DFT results

K₂Th₂PuTe₆ (space group C2/m)
functional: r2SCAN+rVV10
mean net atomic charge of K from Bader analysis: 0.80 e
mean net atomic charge of Th from Bader analysis: 2.03 e
mean net atomic charge of Pu from Bader analysis: 1.45 e
mean net atomic charge of Te from Bader analysis: -1.19 e

Cr4Mn2Ga3N3 (space group C2/c)
functional: DFT (r2SCAN)
mean net atomic charge of Cr from Bader analysis: 1.10 e
mean net atomic charge of Mn from Bader analysis: 0.94 e
mean net atomic charge of Ga from Bader analysis: -0.51 e
mean net atomic charge of N from Bader analysis: -1.59 e

Rh₈SbTe₂ (space group Immm)
functional: DFT (r2SCAN)
mean net atomic charge of Rh from Bader analysis: -0.18 e
mean net atomic charge of Sb from Bader analysis: 0.74 e
mean net atomic charge of Te from Bader analysis: 0.35 e

Ba₃CrTa₂O₉ (space group C2/m)
functional: r2SCAN+U
mean net atomic charge of Ba from Bader analysis: 1.59 e
mean net atomic charge of Cr from Bader analysis: 1.53 e
mean net atomic charge of Ta from Bader analysis: 2.94 e
mean net atomic charge of O from Bader analysis: -1.35 e

GaGeSb (space group P3̄m1)
functional: r2SCAN+rVV10
mean net atomic charge of Ga from Bader analysis: 0.26 e
mean net atomic charge of Ge from Bader analysis: 0.02 e
mean net atomic charge of Sb from Bader analysis: -0.28 e

CaGe₂ (calcium digermanide) (space group P3̄m1)
functional: DFT (r2SCAN)
mean net atomic charge of Ca from Bader analysis: 1.38 e
mean net atomic charge of Ge from Bader analysis: -0.69 e

HfPd₇Au₄ (space group P1̄)
functional: DFT (r2SCAN)
mean net atomic charge of Hf from Bader analysis: 1.92 e
mean net atomic charge of Pd from Bader analysis: -0.16 e
mean net atomic charge of Au from Bader analysis: -0.19 e

AgGa₂Al₃ (space group C2/m)
functional: DFT (r2SCAN)
mean net atomic charge of Ag from Bader analysis: -0.75 e
mean net atomic charge of Ga from Bader analysis: -0.65 e
mean net atomic charge of Al from Bader analysis: 0.69 e

Hf₄GaC₂ (space group Cmcm)
functional: DFT (r2SCAN)
mean net atomic charge of Hf from Bader analysis: 1.55 e
mean net atomic charge of Ga from Bader analysis: -1.71 e
mean net atomic charge of C from Bader analysis: -2.24 e

Cu₃FeS₄ (space group I4̄2m)
functional: DFT (r2SCAN)
mean net atomic charge of Cu from Bader analysis: 0.64 e
mean net atomic charge of Fe from Bader analysis: 1.17 e
mean net atomic charge of S from Bader analysis: -0.77 e

Ca₂Ni₄SnSb₃ (space group P4̄m2)
functional: DFT (r2SCAN)
mean net atomic charge of Ca from Bader analysis: 1.42 e
mean net atomic charge of Ni from Bader analysis: -0.43 e
mean net atomic charge of Sn from Bader analysis: 0.07 e
mean net atomic charge of Sb from Bader analysis: -0.40 e

Na2Tm2US6 (space group C2/m)
functional: DFT (r2SCAN)
mean net atomic charge of Na from Bader analysis: 0.87 e
mean net atomic charge of Tm from Bader analysis: 1.98 e
mean net atomic charge of U from Bader analysis: 2.14 e
mean net atomic charge of S from Bader analysis: -1.31 e